Calculated properties

We ran DFT (r2SCAN) on a Zn substitutional on Sn in NaCl-type tin selenide (1 in 16) (remark: doubtful: the cells may differ in a second way, such as a distortion that only some of them made, so their differences needn't come from the stated change) and found that its substitutional energy is -0.28 eV. We ran DFT (r2SCAN) on a Nb substitutional on Ge in manganese cobalt germanide Mn$_{2}$CoGe (F$\bar{4}$3m, no. 216) (1 in 8) and found that its substitutional energy is 0.44 eV. When Cl substituting for Te (site 5 of 5) in Sn4Ge2STe5 (P3m1) (1 in 20) is calculated with hybrid DFT (HSE06) (remark: doubtful: it includes the strain energy of another functional's geometry), the substitutional energy is 0.24 eV. We ran AM05 on K substituting for Cs in CsMg2Zn2As3 (P-4m2) (1 in 4) (remark: doubtful: it includes the strain energy of another functional's geometry) and found that its substitutional energy is 0.22 eV. We ran DFT (r2SCAN) on a Na substitutional on In in CuAl2-type AgIn$_{2}$ (1 in 16) and found that its substitutional energy is -0.36 eV. When a Si substitutional on Sb in platinum tin antimonide Pt$_{5}$SnSb (P4/mmm, no. 123) (1 in 4) is calculated with DFT (r2SCAN), the substitutional energy is -0.96 eV. We ran OFR2 on an Au substitutional on Ag in Mg-Ag-In compound MgAg$_{2}$In (Fm$\bar{3}$m, no. 225) (1 in 16) (remark: doubtful: it includes the strain energy of another functional's geometry) and found that its substitutional energy is -0.52 eV. We ran DFT (r2SCAN) on a Cl substitutional on Se (next to 3 Cu and 3 Hf) in copper hafnium selenide Cu$_{2}$HfSe$_{3}$ (P$\bar{1}$, no. 2) (1 in 12) and found that its substitutional energy is 0.87 eV. When an In substitutional on Si in ilmenite-type magnesium metasilicate (1 in 8) is calculated with r2SCAN+D3(BJ)-ATM, the substitutional energy is 6.93 eV. When a Si substitutional on Al (site 2 of 2) in ordered In$_{0.25}$Ga$_{0.25}$Al$_{0.5}$P (I$\bar{4}$, no. 82) (1 in 10) is calculated with optB88-vdW (remark: doubtful: it includes the strain energy of another functional's geometry), the substitutional energy is 2.31 eV. We ran optPBE-vdW on an I substitutional on Te (site 1 of 3) in magnesium cadmium telluride MgCd$_{5}$Te$_{6}$ (P$\bar{4}$m2, no. 115) (1 in 12) (remark: doubtful: it includes the strain energy of another functional's geometry) and found that its substitutional energy is 0.45 eV. We ran DFT (r2SCAN) on a vanadium substitutional on Sn in zeta′-Au$_{5}$Sn (1 in 4) (remark: doubtful) and found that its substitutional energy is 0.01 eV. When a S substitutional on Se in Y$_{6}$P$_{3}$TeSe$_{2}$ (P$\bar{1}$, no. 2) (1 in 6) is calculated with hybrid DFT (HSE06) (remark: doubtful: it includes the strain energy of another functional's geometry), the substitutional energy is -0.17 eV. When N substituting for O (site 4 of 8) in HfNb2TiO8 (Pm) (1 in 16) is calculated with hybrid DFT (HSE06) (remark: doubtful: it includes the strain energy of another functional's geometry), the substitutional energy is 2.18 eV. When Sb substituting for W in Ba3W2O9 (R-3c) (1 in 4) is calculated with DFT (PBEsol), the substitutional energy is 5.85 eV. When Rh substituting for Ti in anatase TiO2 (I41/amd) (1 in 10) is calculated with DFT (PBEsol), the substitutional energy is 8.32 eV. When Pb substituting for Ga in Sc2ZnGa (P4/mmm) (1 in 8) is calculated with TM (remark: doubtful: it includes the strain energy of another functional's geometry), the substitutional energy is 0.85 eV. When a Mo substitutional on Se in β-indium monoselenide (1 in 16) is calculated with MACE-MPA-0 (machine-learned potential) (remark: doubtful: it includes the strain energy of another functional's geometry), the substitutional energy is 4.74 eV. We ran hybrid DFT (HSE06) on a Sc substitutional on Nb in β-W-type Nb$_{3}$In (1 in 24) (remark: doubtful: it includes the strain energy of another functional's geometry) and found that its substitutional energy is -0.54 eV. When a Sn substitutional on As (site 2 of 6) in In$_{6}$AlAs$_{6}$Sb (Cm, no. 8) (1 in 18) is calculated with DFT (LDA) (remark: doubtful: it includes the strain energy of another functional's geometry), the substitutional energy is 1.19 eV. When a Hf substitutional on Bi in tetragonal zircon bismuth vanadate (1 in 6) is calculated with r2SCAN+D3(BJ)-ATM, the substitutional energy is -5.07 eV. When a Ga substitutional on Ge in iridium germanide IrGe$_{2}$ (Fm$\bar{3}$m, no. 225) (1 in 16) is calculated with DFT (r2SCAN), the substitutional energy is -0.29 eV. We ran r2SCAN+D3(BJ) on Te substituting for Se (site 2 of 3) in HfSe3 (P21/m) (1 in 24) and found that its substitutional energy is 0.53 eV. We ran OFR2 on a Ge substitutional on In (6-fold site) in inverse spinel magnesium indium oxide (Imma, no. 74) (1 in 8) (remark: doubtful: it includes the strain energy of another functional's geometry) and found that its substitutional energy is 0.58 eV. We ran DFT (PBEsol) on an Au substitutional on Bi (site 2 of 2) in rhombohedral barium bismuthate (R$\bar{3}$, no. 148) (1 in 6) and found that its substitutional energy is 3.07 eV. We ran DFT (r2SCAN) on a Ti substitutional on Mo in scheelite-type calcium molybdate (1 in 8) (remark: doubtful: it includes the strain energy of another functional's geometry) and found that its substitutional energy is 2.33 eV. We ran r2SCAN+D3(BJ)-ATM on a Sc substitutional on Ca (site 3 of 3) in ordered Sr$_{0.25}$Ca$_{0.75}$Cu (P3m1, no. 156) (1 in 12) and found that its substitutional energy is 0.43 eV. We ran DFT (r2SCAN) on a Te substitutional on Se in palladium indium selenide Pd$_{5}$InSe (P4/mmm, no. 123) (1 in 4) and found that its substitutional energy is -0.15 eV. When Au substituting for Ti (15-fold site) in Ti5Si3 (P63/mcm) (1 in 20) is calculated with BLYP (remark: doubtful: it includes the strain energy of another functional's geometry), the substitutional energy is 1.22 eV. We ran hybrid DFT (HSE06) on Zn_Al in a sheet of AlCl3 (1 in every 8 substituted) and found that its substitutional energy is 4.44 eV. We ran DFT (r2SCAN) on a Cd substitutional on In in ordered PdIn$_{0.5}$Ga$_{0.5}$ (P6$_{3}$/mmc, no. 194) (1 in 8) (remark: doubtful) and found that its substitutional energy is 0.44 eV. When a Na substitutional on Ta in Ta-Pd compound TaPd$_{2}$ (Immm, no. 71) (1 in 9) is calculated with DFT (r2SCAN), the substitutional energy is 2.07 eV.